Computed values

Si(111) with a full layer of H, one on each top Si atom, etch step (*Si)GeCl3 + HF(g) → *SiH + GeCl3F(g) (HF breaking the last Ge-Si back bond), 1.15 nm² slab cell / HSE06-D3(BJ)//r²SCAN+rVV10 (remark: not checked against measurements) / adsorption energy of the reactant in the initial state, negative when bound: -0.22 eV / ΔE (separated reactants → separated products): 0.63 eV / energy of reaction from the isolated reactants to the adsorbed products, without desorption: 0.28 eV / desorption energy of the product molecule: 0.35 eV
α-cristobalite SiO2(101) with 4.9 single Si-OH groups per nm², reaction Hf-O-H* + ZnEt2 → Hf-O-ZnEt* + C2H6 (next cycle's ligand exchange; following O-H* + HfCl4 → O-HfCl3* + HCl and then O-HfCl3* + H2O → O-HfCl2(OH)* + HCl and then O-HfCl2(OH)* + H2O → O-HfCl(OH)2* + HCl and then O-HfCl(OH)2* + H2O → O-Hf(OH)3* + HCl; the grafted Hf is bonded to one O and one OH of the surface), in-plane supercell area 1.63 nm² / ωB97M-V//r²SCAN+rVV10 (remark: not checked against measurements) / ΔE_ads before reaction (negative if bound): -0.79 eV / energy of the separated products relative to the separated reactants: -1.26 eV / overall reaction energy at the best site found, separated reactants to separated products: -1.34 eV / energy of reaction from isolated reactants to adsorbed products, before any product desorbs: -1.55 eV / desorption energy E_des (gaseous product): 0.30 eV